Computed values

Formula & Case & Method & Remark & Thermodynamic threshold energy at 0 K [eV] \\
\hline
gas-phase ion-pair formation e⁻ + Co(CO)2(NO)(py) → Co(CO)2(py)⁺ + NO⁻ + e⁻ & py: pyridine & ωB97M-V//ωB97X-D3(BJ) & not checked against measurements; spin-contaminated & 7.04 \\
gas-phase dissociative electron attachment e⁻ + CoCp(CO)(CNMe) → CoCp(CO) + CNMe⁻ (as loosely held pieces) & CNMe: methyl isocyanide & r²SCAN-D4//ωB97X-D3(BJ) & not checked against measurements; the double hybrid and the other functionals disagree & 1.98 \\
gas-phase dissociative ionization e⁻ + TeMe(OtBu) → TeMe⁺ + OtBu + 2 e⁻ & - & r²SCAN-D4//ωB97X-D3(BJ) & not checked against measurements & 10.34 \\
gas-phase dissociative electron attachment e⁻ + ScH(NEtMe)2 → ScH(NEtMe)⁻ (rearranged) + NEtMe & - & B2GP-PLYP-D3(BJ)//ωB97X-D3(BJ) & not checked against measurements & 3.31 \\